HSE06 predicts that fourfold vacancy beside Sc in HfO2 at Δμ(O) = −2 eV has a defect relaxation energy for the first captured electron of 1.26 eV and a first-electron optical trap depth of 3.35 eV.